First-principles data

formula & space group & system & functional & long-wavelength refractive index (IPA) & static birefringence Δn (IPA) \\
\hline
VO & Pmmn & gap: own, wavelength: 589, thickness: 500 & r2SCAN+U with independent particles and r2SCAN+U's gap, at long wavelengths & 2.41 & 0.116 \\
GaAlTe3 & Cmc21 & gap: HSE06, wavelength: 589, thickness: 500 & r2SCAN with independent particles and HSE06's gap, at long wavelengths & 2.88 & 0.148 \\
In3O3F2 & C2/m & gap: G0W0, wavelength: 589, thickness: 500 & r2SCAN with independent particles and G0W0's gap, at long wavelengths & 1.74 & 0.034 \\
TiSnO4 & Pnc2 & gap: HSE06, wavelength: 589, thickness: 500 & r2SCAN with independent particles and HSE06's gap, at long wavelengths & 2.14 & 0.091 \\
ZnBe4(CN2)5 & I-4 & gap: HSE06, wavelength: 355, thickness: 500 & r2SCAN with independent particles and HSE06's gap, at long wavelengths & 1.92 & 0.735 \\
Cd2TiNbO6 & R-3 & gap: HSE06, wavelength: 589, thickness: 500 & r2SCAN with independent particles and HSE06's gap, at long wavelengths & 2.19 & 0.002 \\
GdBiFe2O6 & Pmc21 & gap: HSE06, wavelength: 589, thickness: 500 & r2SCAN with independent particles and HSE06's gap, at long wavelengths & 2.41 & 0.024 \\
In3Ir4Sb3Te6 & R3 & gap: HSE06, wavelength: 589, thickness: 500 & r2SCAN with independent particles and HSE06's gap, at long wavelengths & 4.26 & 0.134 \\